DFT results

orthorhombic Zn3CdTeSSe2 in Amm2 by Stillinger-Weber (force field) -> B_0 73 GPa
tetragonal Pd2Zr3Hf in P4mm by DFT-HSE06 -> B_0 131 GPa
tetragonal In2Sr4CaBaO2 in I4/mmm by DFT-HSE06 -> B_0 40 GPa
tetragonal PtPd5Fe2 in I4/mmm by DFT-HSE06 -> B_0 191 GPa
tetragonal Ag2MgBa3 in P4/mmm by DFT-HSE06 -> B_0 19 GPa
rhombohedral HfLi2Cl6 in R-3 by rVV10 -> B_0 20 GPa
orthorhombic CdHg3Se2Te2 in Pmm2 by PET-OMat-S (machine-learned potential) -> B_0 37 GPa
Al4P2AsSb in I-42m by GFN1-xTB (tight binding) -> B_0 70 GPa
monoclinic V2CP2 in C2/m by rVV10 -> B_0 160 GPa
Hf2ZrPt3Ni3Zn3 in Imm2 by DFT-PBEsol -> B_0 182 GPa
tetragonal Zn2Ni3Mo in P4/mmm by PET-OMat-S (machine-learned potential) -> B_0 171 GPa
tetragonal SnMoTi2 in P4/mmm by PET-OMat-S (machine-learned potential) -> B_0 133 GPa
tetragonal HgCdMg2Se4 in I-4 by DFT-PBEsol -> B_0 49 GPa
V2WNb2 in R-3m by SevenNet-l3i5 (machine-learned potential) -> B_0 204 GPa
orthorhombic Au2Ti3Ta in Amm2 by DFT-HSE06 -> B_0 159 GPa
tetragonal Na2CsSbS4 in I-42m by PET-OMat-S (machine-learned potential) -> B_0 19 GPa